Simulation summary

crystal & symmetry & case & theory & IP [eV] \\
\hline
ordered Na0.5Li0.5Cl(110) surface & P4/mmm & film thickness 8.1 Å & DFT-PBEsol & 6.74 \\
ZnSiPAs(010) surface & Cc & film thickness 7.7 Å & AM05 & 5.17 \\